Simulation summary

compound & space group & theory & density of states within about 0.2 eV of the Fermi level [states/eV per atom] & mean Fermi velocity [10⁵ m/s] \\
\hline
WSiGe2 & P-4m2, tetragonal & DFT (PBE) & 1.004 & 3.027 \\